Computed values

α-bismuth(III) telluride, no spin; r2SCAN+rVV10; enthalpy of formation -0.27 eV per atom; vs measured: Bi2Te3 (trigonal, R-3m): formation enthalpy = -79 kJ/mol
Bi<sub>2</sub>CuO<sub>2</sub>Br<sub>3</sub> (Cmcm), gap: HSE06, wavelength: 589, thickness: 500; r2SCAN with spin-orbit coupling, by independent particles and with the shift to HSE06's gap; spread in the absorption edge across light polarizations with SOC 0.42 eV; maximum theoretical photovoltaic efficiency of a 500 nm thick absorber layer including spin-orbit coupling 8.3 %; electronic part of the relative permittivity at the IPA level with spin-orbit effects 5.74
CrVO3 (R-3); PBE; density 5.08 g/cm^3; energy above the convex hull of competing phases 14 meV atom⁻¹; cohesive energy 5.89 eV per atom; N(E<sub>F</sub>) 0.38 per eV per atom
MgTa<sub>3</sub>Ru<sub>2</sub>Pt<sub>2</sub> (P4/nmm); PBE; volume per atom 16.3 Å³ per atom